low-cristobalite SiO2(101) (single-silanol coverage: 4.9 nm⁻²), band of the O-H stretch of hydrogen-bonded OH bonded to Mo (one mode per cell) at the reacting site before the step O-MoCl3(OH)* + H2O → O-MoCl2(OH)2* + HCl (earlier: MoCl5 binds at O-H and loses Cl as HCl, then H2O replaces the grafted group's Cl with OH, releasing HCl), 1.6 nm² cell
functional: DFT (PBEsol)
remark: not checked against measurements
out-of-plane IR intensity per cell: 250 km/mol